| formula | system | theory | remark | average ICOHP of the F-Ti bonds for added F coordinated to 1 Ti [eV] | ICOBI-derived mean bond order of F–Ti bonds formed by added F having 1 Ti in the first coordination shell |
|---|---|---|---|---|---|
| TiN(100) from a bare start, with 1.4 N per nm² substituted, each by 3 F | 0.71 nm² slab cell | r2SCAN+rVV10 | from a provisional projection | -5.69 | 0.77 |